Computed values

[PET-OMat-S (machine-learned potential)] InCuPd2 (space group I4/mmm): softest optical mode frequency at q = 0 (negative if unstable) = 112.7 1/cm
[r²SCAN] Co2MnMg (space group P4/mmm), (001) in-plane biaxial strain of -1.5%: softest optical mode frequency at q = 0 (negative if unstable) = 195.8 1/cm
[rVV10] P2OS2 (space group Cmc21): softest optical mode frequency at q = 0 (negative if unstable) = 50.64 1/cm
[LDA] BiTi2 (space group I4/mmm), (100) in-plane biaxial strain of +3%: softest optical mode frequency at q = 0 (negative if unstable) = 60.83 1/cm
[rVV10] GaInSe2I2 (space group Cm), (010) in-plane biaxial strain of -1.5%: softest optical mode frequency at q = 0 (negative if unstable) = 29.54 1/cm
[MACE-MPA-0 (machine-learned potential)] In2ZnSnN4 (space group Pm): softest optical mode frequency at q = 0 (negative if unstable) = 83.56 1/cm
[vdW-DF3-opt1] wurtzite indium(III) nitride (space group P63mc), [1-100]–[0001] shear strain: +1.5%: softest optical mode frequency at q = 0 (negative if unstable) = 82.72 1/cm
[PBEsol] ordered Ba0.8Ca0.2Se (space group I4/mmm): softest optical mode frequency at q = 0 (negative if unstable) = 33.16 1/cm, one-third of the trace of the high-frequency dielectric tensor = 5.583, polarization-averaged long-wavelength refractive index = 2.363, double refraction (ne − no) = 0.004
[SevenNet-l3i5+D3(BJ) (machine-learned potential)] Ba4PBiO (space group I4mm), [100]–[001] shear strain: +1.5%: softest optical mode frequency at q = 0 (negative if unstable) = 32.83 1/cm
[PBEsol] HfZr5C3N3 (space group P3m1): softest optical mode frequency at q = 0 (negative if unstable) = 74.99 1/cm, 300 K lattice-scattering resistivity in the basal plane = 40.07 μΩ-cm, 300 K lattice-scattering resistivity along c = 33.00 μΩ-cm, electron-phonon interaction constant lambda = 0.636, electron mean free path (EMFP) at 300 K = 6.484 nm
[r²SCAN] Mg2BaS3 (space group P-3m1): softest optical mode frequency at q = 0 (negative if unstable) = 85.21 1/cm, average lattice thermal conductivity at 300 K = 1.877 W m⁻¹ K⁻¹, lattice thermal conductivity κ⊥ (normal to c) at 300 K = 1.913 W m⁻¹ K⁻¹, lattice thermal conductivity in the c direction at 300 K = 1.806 W m⁻¹ K⁻¹, lattice thermal conductivity (κxx + κyy + κzz)/3 at 300 K with one isotope per element = 1.887 W m⁻¹ K⁻¹
[HSE06+D3(BJ)] ditin trioxide (space group C2/m), (001) in-plane biaxial strain of +1%: softest optical mode frequency at q = 0 (negative if unstable) = 70.98 1/cm